Simulation summary

With r2SCAN+rVV10, we obtain for a single Mo adatom on Ag(111) under 1.5% of biaxial compression a d_min(adatom–Ag) at the lowest-energy adsorption site of 2.83 angstrom, a height above the topmost atom of the clean surface at the most stable adsorption site of 2.25 angstrom, a QTAIM (Bader) charge at the minimum-energy site of 0.38 e, a magnitude of the Hirshfeld atomic spin population N↑ − N↓ of the adatom at the minimum-energy site of 4.68 Bohr magnetons and an E_hcp − E_fcc of 0.008 eV.